indium phosphide (InP) (space group F-43m), ordered Ge-for-In substitution (1 per 8 In sites), neutral In7GeP8 cell of symmetry F-43m, in shear on (111) along [11-2], other stresses relaxed
functional: r2SCAN
length of the most stretched In–P bond at 17.5% shear strain: 2.569 angstrom
length of the most stretched In–P bond at 21% shear strain: 2.579 angstrom
length of the most stretched In–P bond at 24.5% shear strain: 2.592 angstrom
length of the most stretched In–P bond at 28% shear strain: 2.607 angstrom
length of the most stretched In–P bond at 31.5% shear strain: 2.629 angstrom
length of the most stretched In–P bond at 35% shear strain: 2.660 angstrom